Simulation summary

formula	space group	functional	remark	E_form [eV atom⁻¹]
BaSrMo2O6	Fm-3m	r2SCAN+rVV10	doubtful: it includes the strain energy of another functional's geometry	-2.7